| Formula | Case | Functional | Remark | Result |
|---|---|---|---|---|
| α-cristobalite SiO2(101) with 4.9 single silanols per nm² | surface O atom (bonded to Si, and to Zr of the adsorbate; 0.1 Å above the adsorbate-free surface's top heavy atom) beside reacted Zr(NEt2)4 (turned into C16H42N4Zr (with H2 from the slab, on O)), coverage 0.61 per nm² | r²SCAN on r²SCAN+rVV10 geometries | other products may be lower | Bader charge of O (ground state) -1.49 e; Bader charge of O (with the core hole, counting its charge) -0.86 e |
| hydroxylated (0001) surface of α-Al2O3 with a bridging OH density of 15.3 nm⁻² | surface O atom (bonded to H and 2 Al, and to Hf of the adsorbate; donating 2 H bonds to O; 0.1 Å above the adsorbate-free surface's top heavy atom; one of 2 alike) beside the adsorbed product of the step O-H* + Hf(NEtMe)4 → O-Hf(NEtMe)3* + HNEtMe, surface coverage 0.73 nm⁻² | r²SCAN on r²SCAN+rVV10 geometries | the product may have lower forms | Bader charge of O (ground state) -1.51 e; Bader charge of O (with the core hole, counting its charge) -0.93 e; range of the initial-state O 1s shifts over the like atoms (highest less lowest) 0.28 eV |
| hydroxylated monoclinic HfO2(-111), with 2.3 terminal OH and 2.3 bridging OH per nm² | surface O atom (bonded to 2 H and Hf; accepting an H bond from O, donating an H bond to Se; 0.2 Å above the adsorbate-free surface's top heavy atom) beside reacted H2Se (split into HSe (on Hf) and H (on O)), coverage 0.76 per nm² | r²SCAN on r²SCAN+rVV10 geometries | other products may be lower | Bader charge of O (ground state) -1.31 e; Bader charge of O (with the core hole, counting its charge) -0.82 e |